We ran TASK on r²SCAN geometries on Zn2SnO4 (P4122):Ga_Zn 6.25%, 1.5×10²¹ cm⁻³ (periodic array of neutral dopants, site beside 6 O, at the undoped r2SCAN lattice, site symmetry 2, no spin-orbit coupling) (remark: not checked against measurements; another form is close in energy, and other methods may prefer it) and found that its energy of the lowest VBM-derived level in the doped crystal relative to the undoped VBM is -0.406 eV, its Bloch spectral weight of the lowest level of the split VBM is 13 %, its shift caused by doping in the second lowest of the levels split from the top of the valence band is -0.064 eV, its spectral weight w of the second-lowest-lying state split from the VB edge is 45 %, its shift of the third-lowest valence-band-edge sublevel upon doping is 0.018 eV and its spectral weight of the third-lowest level of the split top of the valence band is 31 %.
When bromine-doped 2H-MoTe2 (P63/mmc) at a doping level of 5.4×10²⁰ atoms/cm³ (2.08% Te-site substitution) (bulk layered crystal, periodic array of neutral dopants, at the undoped r2SCAN+rVV10 lattice, site symmetry m, no spin-orbit coupling) is calculated with r²SCAN on r²SCAN+rVV10 geometries (remark: not checked against measurements; another form is close in energy, and other methods may prefer it), the shift due to doping of the lowest-energy minority-spin level arising from the splitting of the valence band maximum (VBM) is -0.047 eV, the minority-spin spectral weight of the lowest VBM sublevel is 32 %, the doping-induced energy shift of the second-lowest VBM sublevel, minority spin is 0.022 eV and the spectral weight of the second-lowest-energy component of the split valence band maximum in the minority-spin channel is 64 %.
We ran LAK on r²SCAN geometries on ZnTe (F-43m) with Cu on 6.25% of the Zn sites (1.1×10²¹ cm⁻³) (periodic array of neutral dopants, at the undoped r2SCAN+rVV10 lattice, no spin-orbit coupling) (remark: not checked against measurements) and found that its energy of the lowest VBM-derived level in the doped crystal relative to the undoped VBM is -0.600 eV, its Bloch spectral weight of the lowest level of the split VBM is 11 %, its shift caused by doping in the second lowest of the levels split from the top of the valence band is 0.227 eV and its spectral weight w of the second-lowest-lying state split from the VB edge is 87 %.
We ran HSE06 on r²SCAN geometries on Si3Ge (P-4m2) with In on 3.12% of the Ge sites (3.8×10²⁰ cm⁻³) (ordered alloy, periodic array of neutral dopants, at the undoped r2SCAN lattice, no spin-orbit coupling) (remark: not checked against measurements) and found that its energy of the lowest VBM-derived level in the doped crystal relative to the undoped VBM is -0.395 eV, its Bloch spectral weight of the lowest level of the split VBM is 17 %, its shift caused by doping in the second lowest of the levels split from the top of the valence band is 0.156 eV and its spectral weight w of the second-lowest-lying state split from the VB edge is 82 %.
When Zn2SnO4 (P4122) with Ti on 25% of the Sn sites (3.1×10²¹ cm⁻³) (periodic array of neutral dopants, at the undoped r2SCAN lattice, no spin-orbit coupling) is calculated with r2SCAN meta-GGA (remark: not checked against measurements), the energy of the lowest VBM-derived level in the doped crystal relative to the undoped VBM is -0.009 eV, the Bloch spectral weight of the lowest level of the split VBM is 68 %, the shift caused by doping in the second lowest of the levels split from the top of the valence band is 0.044 eV and the spectral weight w of the second-lowest-lying state split from the VB edge is 27 %.
When Zn2SnO4 (P4122):W_Sn 12.5%, 1.5×10²¹ cm⁻³ (periodic array of neutral dopants, at the undoped r2SCAN lattice, no spin-orbit coupling) is calculated with LAK on r²SCAN geometries (remark: not checked against measurements; dopant states pin the Fermi level, so the carrier count is an estimate), the ΔE on doping, lowest split VBM level (majority spin) is -0.114 eV, the spectral wt. (lowest VB-edge sublevel, maj. spin) is 21 %, the doping-induced shift of the second-lowest level of the split valence band edge (majority spin) is 0.002 eV and the share of the valence-band-edge spectral weight in its second-lowest split component (majority spin) is 76 %.